Simulation summary

ordered PbS0.4Se0.4Te0.2 in R3m, -1% uniaxial strain along [0001] by HSE06 hybrid DFT (remark: without LO-TO splitting) -> highest-frequency Γ mode without LO–TO splitting 223 1/cm
Heusler CrFe2Ga by r2SCAN meta-GGA (remark: doubtful; without LO-TO splitting) -> highest-frequency Γ mode without LO–TO splitting 273 1/cm
PdTe5 in P2/m, +5.4% shear strain between [100] and [010] by HISS (remark: without LO-TO splitting) -> highest-frequency Γ mode without LO–TO splitting 193 1/cm
Al4NP2Sb in P3m1 by GGA-PBEsol (remark: without LO-TO splitting) -> highest-frequency Γ mode without LO–TO splitting 699 1/cm
TaOs2In in Fm-3m by GGA-PBEsol (remark: without LO-TO splitting) -> highest-frequency Γ mode without LO–TO splitting 198 1/cm
SnCl3 in C2/m by HSE06+D3 (remark: without LO-TO splitting) -> highest-frequency Γ mode without LO–TO splitting 382 1/cm
MgCu2Se2 in P-3m1 by GAM (remark: without LO-TO splitting) -> highest-frequency Γ mode without LO–TO splitting 203 1/cm
Cu5ZnAl2 in Cmmm by SevenNet-l3i5 (machine-learned potential) (remark: doubtful: it relaxed to a cell whose proportions differ from the given one's by over 8%; without LO-TO splitting) -> highest-frequency Γ mode without LO–TO splitting 276 1/cm